DFT results

- ordered Cd0.75Zn0.25Te (space group Cm), -3% biaxial strain in the (001) plane: GGA-PBEsol conduction-band effective mass 0.07 mₑ